According to r2SCAN+rVV10 with independent particles and HSE06's gap, SnSb2Te4 (space group R-3m) has an independent-particle electronic dielectric constant of 41.78, a variation of the optical absorption onset with polarisation of 0.06 eV and an α at λ = 589 nm of 105.74 per μm. According to r2SCAN+rVV10 with independent particles and r2SCAN+rVV10's gap, Rb2NiF6 (space group Fm-3m) has an independent-particle electronic dielectric constant of 2.90 and a variation of the optical absorption onset with polarisation of 0.00 eV. According to r2SCAN+rVV10 with independent particles and HSE06's gap, CsSnBr3 (space group Cmcm) has an independent-particle electronic dielectric constant of 4.65, a variation of the optical absorption onset with polarisation of 0.67 eV, a photovoltaic efficiency limit for an absorber thickness of 500 nm of 8.9 % and an α at λ = 589 nm of 0.00 per μm. At the an independent-particle absorption spectrum (r2SCAN, shifted to HSE06's gap) level, BaZnO2 (space group Cmcm) shows an independent-particle electronic dielectric constant of 3.56, a static birefringence Δn (IPA) of 0.077, a n(0) (IPA) of 1.89, a V-number of 24.4, a variation of the optical absorption onset with polarisation of 1.05 eV and a calculated optical absorption edge minus bandgap of 1.08 eV. At the r2SCAN with independent particles and r2SCAN's gap level, cadmium thiogallate (CdGa2S4) shows an independent-particle electronic dielectric constant of 5.72 and a variation of the optical absorption onset with polarisation of 0.02 eV. When it is measured, the electronic permittivity is 6.2 (along c, 300 K). According to r2SCAN+rVV10 with independent particles and HSE06's gap, cubic perovskite CsGeCl3 has an independent-particle electronic dielectric constant of 5.57, a variation of the optical absorption onset with polarisation of 0.00 eV and an α at λ = 589 nm of 7.99 per μm. At the r2SCAN+rVV10 with independent particles and G0W0's gap level, NaBa3SiSb (space group Pmn2_1) shows an independent-particle electronic dielectric constant of 11.67, a variation of the optical absorption onset with polarisation of 0.57 eV, a photovoltaic efficiency limit for an absorber thickness of 500 nm of 20.3 % and an α at λ = 1064 nm of 2.57 per μm. At the an independent-particle absorption spectrum (r2SCAN, shifted to HSE06's gap) level, Li4SrAs2 (space group R-3m) shows an independent-particle electronic dielectric constant of 7.27, a variation of the optical absorption onset with polarisation of 0.16 eV and a calculated optical absorption edge minus bandgap of 0.94 eV. According to r2SCAN+rVV10 with independent particles and HSE06's gap, K2NiP2 (space group Cmcm) has an independent-particle electronic dielectric constant of 6.88, a variation of the optical absorption onset with polarisation of 0.20 eV, a photovoltaic efficiency limit for an absorber thickness of 500 nm of 18.9 % and an α at λ = 589 nm of 1.51 per μm. According to an independent-particle absorption spectrum (r2SCAN+rVV10, shifted to HSE06's gap), CuInBr4 (space group P-42c) has an independent-particle electronic dielectric constant of 3.93, a static birefringence Δn (IPA) of 0.033, a n(0) (IPA) of 1.98, a variation of the optical absorption onset with polarisation of 0.05 eV and a calculated optical absorption edge minus bandgap of 0.05 eV. According to r2SCAN with independent particles and HSE06's gap, ordered Cs0.5Rb0.5Br3 (space group P2_1) has an independent-particle electronic dielectric constant of 4.07, a variation of the optical absorption onset with polarisation of 0.21 eV, a photovoltaic efficiency limit for an absorber thickness of 500 nm of 4.1 % and an α at λ = 589 nm of 0.00 per μm. At the r2SCAN with independent particles and HSE06's gap level, Li2CuTaS4 (space group P-42m) shows an independent-particle electronic dielectric constant of 4.20, a V-number of 15.3, a variation of the optical absorption onset with polarisation of 0.38 eV and an α at λ = 589 nm of 0.00 per μm. At the r2SCAN with independent particles and r2SCAN's gap level, Th(CN2)2 (space group I4/mmm) (gap: own, wavelength: 589, thickness: 500) shows an independent-particle electronic dielectric constant of 5.09. According to r2SCAN with independent particles and HSE06's gap, ordered Ba0.5Sr0.5S (space group R-3m) (gap: HSE06, wavelength: 589, thickness: 500) has an independent-particle electronic dielectric constant of 4.33. According to r2SCAN with independent particles and HSE06's gap, Hg3TiMoO2F8 (space group P2_1) has an independent-particle electronic dielectric constant of 4.00, a V-number of 8.3, a variation of the optical absorption onset with polarisation of 0.12 eV and an α at λ = 589 nm of 0.00 per μm. At the r2SCAN with independent particles and HSE06's gap level, Hg3Ge2O5 (space group C2) shows an independent-particle electronic dielectric constant of 5.79, a variation of the optical absorption onset with polarisation of 0.12 eV, a photovoltaic efficiency limit for an absorber thickness of 500 nm of 9.6 % and an α at λ = 589 nm of 0.00 per μm.